Computed values

Crystal & Symmetry & System & Theory & Remark & Result \\
\hline
c-silicon & - & As_Si–C_Si complex, total magnetic moment 1 μB for q = 0 and 0 μB for q = -1 & HISS & the pair isn't bound at some charges; such values missed their lab check & structural relaxation energy of the q = 0 state from the atomic positions of the q = -1 state 0.17 eV; Huang–Rhys factor S for relaxation in charge state 0 from the geometry of charge state -1 5.0; effective vibrational quantum ħΩ at charge 0 along the generalized coordinate Q between charge states 0 and -1 34 meV; structural relaxation energy of the q = -1 state from the atomic positions of the q = 0 state 0.17 eV; Huang–Rhys factor S for relaxation in charge state -1 from the geometry of charge state 0 4.7; effective vibrational quantum ħΩ at charge -1 along the generalized coordinate Q between charge states 0 and -1 35 meV \\
GeH4/fluorinated w-ZnO(10-10) (11.9 F nm⁻²) & - & intact molecule, surface coverage 0.75 nm^-2 & ωB97M-V//r2SCAN+rVV10 & not checked against measurements; the surface is metastable, as it has a lower form & E_ads (negative for stable adsorption) -0.33 eV \\
loss of one H atom from adsorbed NH3 to the Mo(110) surface, leaving NH2* and H*, at a CH2CHCH2 precoverage of 1.8 per nm² & - & 1.12 nm² surface supercell & harmonic transition-state theory on optB88-vdW//rev-vdW-DF2 & the same calculation in rev-vdW-DF2 missed its lab check on clean surfaces' barriers; any barrier to entering the layer is left out & log10 of the reactive uptake coefficient at 300 °C, excluding site blocking by the layer -0.4 \\
Ta(NH2)Cp adsorbed on N-terminated ε-TaN(10-11) & - & - & rev-vdW-DF2 & - & total net Bader charge summed over the adsorbate atoms 0.12 e; adsorbate-induced work function change, one adsorbate per 1.12 nm² -0.72 eV; harmonic ν_max of the adsorbate 3392 cm⁻¹ \\
monoclinic HfO2 & P21/c & In on Hf's site next to a vacancy of O, charge -2, spin 1/2, on the O site with 3 Hf at a mean 2.08 Å, about C1 symmetry, nucleus: Hf with 6 O at 2.10 to 2.24 Å, with the most spin & r2SCAN on HSE06 geometries & - & Voronoi atomic spin population ρ 0.354 electrons \\
α-Al2O3 & R-3c & Sb on Al's site, charge -2 & DFT (r2SCAN) & such values missed their lab check & initial-state O 1s core-level binding-energy shift relative to the perfect crystal, averaged over 3 atoms 2.1 Å from the defect center -0.96 eV; initial-state O 1s core-level binding-energy shift relative to the perfect crystal, averaged over 3 atoms 2.8 Å from the defect center -1.77 eV; initial-state O 1s core-level binding-energy shift relative to the perfect crystal, averaged over 3 atoms 2.9 Å from the defect center -0.68 eV; O 1s initial-state CLS (binding-energy scale, perfect-crystal reference) of one atom at a distance of 4.2 Å from the defect centre -0.93 eV \\
adsorbed Ge2H6 on alpha-cristobalite SiO2(101), 4.9 single SiOH/nm² & - & intact molecule, surface coverage 0.61 nm^-2 & r2SCAN+rVV10 & this method missed its lab check & E_ads (negative for stable adsorption) -0.36 eV \\
reaction CrBr2(g) → CrBr(g) + Br(g) & - & - & B2GP-PLYP-D3(BJ)//ωB97X-D3(BJ) & not checked against measurements & bond dissociation energy (BDE) at 0 K 3.11 eV \\
homogeneous gas-phase protolytic reaction between SiH2Cl2 and (CH3)3CNH2 producing SiHCl2NHC(CH3)3 and H2 & - & - & ωB97X-D3(BJ) & - & activation entropy ΔS‡ at 298 K and 1 bar for the singlet pathway from isolated reactants -175.7 J/(mol K); ΔZPE‡ (singlet, relative to separated reactants) -7.0 kJ mol⁻¹ \\
sphalerite-structure Al0.67Sc0.33N:La (12.5 at.% of cations) & - & fully relaxed, single Al26Sc16La6N48 SQS & HSE06 on r2SCAN+rVV10 geometries & not checked against measurements & valence band offset relative to the wurtzite phase (anion-aligned) -0.01 eV; CBO with respect to the wurtzite phase (anion-aligned, positive if higher than in wurtzite) -0.38 eV \\
the gas-phase dissociative electron attachment e⁻ + EtOH → CH2CH2OH + H⁻ & - & parent molecule: ethanol & ωB97M-V//ωB97X-D3(BJ) & not checked against measurements & thermodynamic threshold energy at 0 K 3.55 eV \\
CH2C(C)C(C)CHCHC adsorbed on the Ru(0001) surface & - & - & r2SCAN+rVV10//rev-vdW-DF2 & the same calculation in rev-vdW-DF2 missed its lab check & ΔE_form (ref. CH4(g) and H2(g)) 8.40 eV \\